Computed values

formula; symmetry; case; functional; result
tetragonal CaTaNO2(100); I4/mcm; 10.9 Å thick film; SOGGA; IP 4.8 eV
tetragonal LaY2In3; P4/mmm; Al(In) center (14-fold site), 1/12 substitution; r2SCAN; "lattice constant a 3.792 Å; c 11.53 Å; average distance from the impurity site to the 14 nearest atoms 3.440 Å; relative change in volume per atom -0.882 %"